[GGA-PBEsol] orthorhombic Ru₂Ni₃Al₃Si₂ (Amm2, No. 38): shear sound speed (polycrystalline) = 3.686 km/s, elastic-constant Debye temperature TD = 535.9 K
[MACE-MPA-0 (machine-learned potential)] Ni8CuAg5 (Amm2): shear sound speed (polycrystalline) = 2.369 km/s, elastic-constant Debye temperature TD = 331.4 K
[SevenNet-0 (machine-learned potential)] orthorhombic Ta₂VMn₂Co (Cmcm, No. 63): shear sound speed (polycrystalline) = 1.716 km/s, elastic-constant Debye temperature TD = 243.1 K
[PET-OMat-S (machine-learned potential)] tetragonal Ti₈Mn₂Co₃Rh₃ (I4/mmm, No. 139): shear sound speed (polycrystalline) = 2.816 km/s, elastic-constant Debye temperature TD = 391.7 K
[EAM (force field)] orthorhombic AgPd₇Al (Imm2, No. 44): shear sound speed (polycrystalline) = 2.000 km/s, elastic-constant Debye temperature TD = 271.8 K
[PET-OMat-S (machine-learned potential)] tetragonal Pt₄Ni₃PdAu₄Ga₄ (I4mm, No. 107): shear sound speed (polycrystalline) = 1.646 km/s, elastic-constant Debye temperature TD = 224.9 K
[GGA-PBEsol] rhombohedral TiPt₂Al₄ (R3̄m, No. 166): shear sound speed (polycrystalline) = 2.869 km/s, elastic-constant Debye temperature TD = 382.1 K
[r2SCAN meta-GGA] trigonal Co₂NiCu₃ (P3m1, No. 156): shear sound speed (polycrystalline) = 2.788 km/s, elastic-constant Debye temperature TD = 416.9 K
[PET-OMAD-S (machine-learned potential)] orthorhombic Mg₅Zr₂Ta₂ (Immm, No. 71): shear sound speed (polycrystalline) = 2.307 km/s, elastic-constant Debye temperature TD = 277.7 K
[MACE-MPA-0 (machine-learned potential)] monoclinic Na₃LiNpO₅ (Cm, No. 8): shear sound speed (polycrystalline) = 2.668 km/s, elastic-constant Debye temperature TD = 372.4 K
[r2SCAN meta-GGA] monoclinic NaLiMnI₂Br₂ (C2, No. 5): shear sound speed (polycrystalline) = 1.151 km/s, elastic-constant Debye temperature TD = 117.9 K
[GGA-PBEsol] Fe2Al3 (I4/mmm): shear sound speed (polycrystalline) = 4.466 km/s, elastic-constant Debye temperature TD = 642.3 K
[HISS] monoclinic Hf₂WAl₂Ga (C2/m, No. 12): shear sound speed (polycrystalline) = 3.217 km/s, elastic-constant Debye temperature TD = 410.8 K
[GGA-PBEsol] Pb2CdS2Se (P1) (remark: doubtful: it relaxed to a cell whose proportions differ from the given one's by over 8%): shear sound speed (polycrystalline) = 1.660 km/s, elastic-constant Debye temperature TD = 186.9 K
[PET-OMat-S (machine-learned potential)] monoclinic ordered Al₂Te₂.₅S₀.₅ (Cm, No. 8): shear sound speed (polycrystalline) = 1.858 km/s, elastic-constant Debye temperature TD = 189.4 K
[GGA-PBEsol] orthorhombic SrAl₂S₂Se₂ (Cccm, No. 66): shear sound speed (polycrystalline) = 2.545 km/s, elastic-constant Debye temperature TD = 289.5 K